Simulation summary

HSE06 ΔSCF on r2SCAN geometries run on amorphous InGaZnO4 of low density (5.53 g/cm³), Ga atom (with a share of the trapped electrons; neighbours O at 1.84, 1.92 and 1.92 Å; nearest metal Zn at 2.51 Å; 1.67 Å from the defect) at an O vacancy (charge 0; the missing O was bonded to 1 In, 2 Ga and 1 Zn; nearest metals Ga at 1.7 Å, Zn at 1.8 Å, In at 2.4 Å, Ga at 2.5 Å and Ga at 3.4 Å) (remark: not checked against measurements; a learned potential made the glass) finished: Ga 2p binding energy relative to the average for gallium in the defect-free film = -0.77 eV
rev-vdW-DF2//r2SCAN+rVV10 run on Hf(OMe)4 adsorbed on amorphous SiO2 with 4.1 F per nm², coverage 0.69 per nm², reacted: split into HfC3H9O3 (on O) and CH3O (on Si), 1 Hf-O bond opened (remark: not checked against measurements; one small patch, and a learned potential made the glass; counts from the monomer, though the vapour can be largely dimers; the surface is metastable, as it has a lower form; other products may be lower) finished: adsorption energy with surface reaction, referenced to the gas-phase molecule (exothermic negative) = -1.29 eV
harmonic transition-state theory on rev-vdW-DF2 run on the reaction H2O* + O* → 2 OH* on Ru(10-11) (remark: this method missed its lab check on barriers) finished: common logarithm of the rate constant of the forward reaction in s⁻¹ per site, at 200 °C and unit coverages = 8.0, common logarithm of the rate constant of the forward reaction in s⁻¹ per site, at 300 °C and unit coverages = 8.6, common logarithm of the rate constant of the forward reaction in s⁻¹ per site, at 400 °C and unit coverages = 9.0, lg(k_rev/s⁻¹) at 300 °C, site-normalised, unit coverages = 7.5
transition-state theory on optB88-vdW//r2SCAN+rVV10 run on a-HfO2 slab with 6.7 surface OH per nm², reaction [C2H5O]* + MoO2Cl2 → Cl* + [C2H5O]MoO2Cl at a full inhibitor layer of ethanol (bound by EtOH + OH* → C2H5O* + H2O; 5.9 per nm²), at a gas pressure of 10 Pa, in a 1.19 nm² simulation cell (remark: not checked against measurements; from a constrained structure, not a true saddle; in the adsorbed product the ligand only bridges to the surface; one patch of a glass that a learned potential made; the constraint may raise the top; with estimated vibrations) finished: log10 of the net rate per site in s⁻¹ at 250 °C, for this reaction in the absence of competing ones = 0.3, log10 of the net rate per site in s⁻¹ at 400 °C, for this reaction in the absence of competing ones = 0.0, log10 of the net rate per site in s⁻¹ at 550 °C, for this reaction in the absence of competing ones = -0.1